DFT results

Within r²SCAN, La₂MgPd₄Si₃ in P4̄m2, no. 115 (remark: metallic, and in good metals electrons carry most of the heat) is found to have a ratio of bulk modulus to shear modulus of 2.94, a compressional wave velocity of 4.83 km/s, a shear sound velocity of 2.34 km/s, an average acoustic velocity of 2.63 km/s, a Debye temperature TD of 294 K and a minimal lattice thermal conductivity (k_min) of 0.75 W/(m K).
Within r²SCAN, Y₂Sc₃Ru₂ in C2/m, no. 12 is found to have a V/N of 22.7 Å3/atom.
Rb2YbP2O7 in C2/c was studied in r²SCAN, where its mean Bader effective charge QB of Rb equals 0.87 e, its mean Bader effective charge QB of Yb equals 1.71 e, its mean Bader effective charge QB of P equals 3.85 e and its mean Bader effective charge QB of O equals -1.59 e.
Within HSE, Ra3SrCa2Mo2O12 in P-4m2 is found to have a calculated band gap with SOC of 3.44 eV.